## rhombohedral CoNi₂Ag in R3̄m
r2SCAN-L results
magnetic moment: 0.74 μB per atom

## tetragonal ZrTi₂ZnIn₂ in I4/mmm
DFT-PBEsol results
bulk modulus: 110 GPa

## tetragonal MgScSi₂ in P4/mmm, in the unit cell of MgScGe₂
DFT-HSE06 results
density of states within about 0.2 eV of the Fermi level: 0.402 states/eV per atom

## TiSi2-type RuAl₂, -3% isotropic strain within the (001) plane
DFT-PBEsol results
remark: without LO-TO splitting
highest zone-center phonon: 484 cm⁻¹

## monoclinic BaYZnAg₃ in Cc
DFT-r2SCAN results
density: 6.777 g/cm³
mean distance to the nearest neighbour: 2.829 Å
lattice constant a: 9.209 Å
lattice constant b: 8.419 Å
lattice constant c: 8.885 Å
β of the conventional cell: 118.9 °

## wurtzite beryllium oxide in P6₃mc, [11̄00], [112̄0] shear strain component = +4.5%
DFT-r2SCAN results
energy relative to the unstrained cell: 7.283 meV/atom
shear stress: 7.569 GPa

## BN in F-43m, +0.75% shear strain between [110] and [001]
DFT (LDA) results
energy relative to the unstrained cell: 0.476 meV/atom
shear stress: 3.583 GPa

## monoclinic YTlS₂ in C2/m
PET-OMAD-S (machine-learned potential) results
shear modulus (Hill average): 27.64 GPa
Young's modulus (Hill average): 70.02 GPa
highest zone-centre vibration of the computed cell: 264.8 cm⁻¹
Poisson's ratio (Hill average): 0.267
longitudinal speed of sound in a polycrystal: 3.829 km/s
transverse speed of sound in a polycrystal: 2.159 km/s